Calculated properties

With r2SCAN-D4/SMD//B3LYP-D4 with no outer waters, we obtain for the aqueous equilibrium [In(C2O4)2(H2O)2]⁻ + C2O4²⁻ ⇌ [In(C2O4)3]³⁻ + 2 H2O (ligand, in any protonation state: oxalate) (remark: the same calculation in ωB97M-V/SMD missed its lab check; the method's mean absolute error on like measurements is 8.8 log units) a log K for binding at 25 °C of 13.0.
Calculations on the etch step (*O)2Si(CH3)2 + HF(g) + H2O(g) → (*O)SiF(CH3)2 + *OH + H2O(g) (HF breaking the Si-O back bond, with H2O as the proton's relay) on a-SiO2 with 4.1 Si-CH3 groups/nm² (reacting Si: initial d(Si-O) = 1.64, 1.65 Å, d(Si-C) = 1.84, 1.85 Å, 1.65 Å bond broken, 1.45 nm² supercell) with HSE06-D3(BJ)//r2SCAN+rVV10 with a ωB97M-V cluster correction (remark: not checked against measurements; may include the release of crowding strain; one patch of a glass that a learned potential made; one site of one small amorphous model) yield an overall reaction energy (isolated reactants to isolated products) of -0.63 eV and a reaction energy before product desorption (relative to isolated reactants) of -0.82 eV.